Simulation summary

- wurtzite ZnO:Ga with 4.17% cation-site substitution and 2.08% of cation sites vacant for charge compensation, stress-free, Zn<sub>45</sub>Ga<sub>2</sub>O<sub>48</sub> SQS supercell, one configuration, monodomain: LDA (remark: not checked against measurements) piezoelectric coefficient e<sub>33</sub> 1.28 C m⁻², piezoelectric coefficient e<sub>31</sub> -0.77 C m⁻², piezoelectric coefficient e<sub>15</sub> -0.51 C m⁻², piezoelectric stress constant e<sub>31</sub>,f of a clamped thin film -1.42 C m⁻²